Simulation summary

Formula; Space group; Method; Result; measured
rock-salt YSb; Fm-3m; r2SCAN meta-GGA; "isotropic Poisson's ratio 0.240; second-order elastic constant C12 19.9 GPa; second-order elastic constant C13 19.9 GPa"; -
chromium aluminium carbide MAX phase; P6_3/mmc; r2SCAN meta-GGA; "isotropic Poisson's ratio 0.186; second-order elastic constant C11 349 GPa; second-order elastic constant C12 68.3 GPa; second-order elastic constant C13 83.5 GPa; second-order elastic constant C33 346 GPa; second-order elastic constant C44 129 GPa"; Poisson's ratio 0.2